First-principles data

| formula | case | functional | remark | energy relative to AbA BaB stacking [meV per unit cell] |
|---|---|---|---|---|
| bilayer of H-WSTe (S-W-Te from the bottom) on H-WSTe (Te-W-S from the bottom) midway between AbA BaB and AbA CbC stacking | stacking listed bottom to top, anions in uppercase | HSE06-D3(BJ) on r²SCAN+rVV10 geometries | not checked against measurements; sensitive to the layer spacing, which this method didn't relax | 21.62 |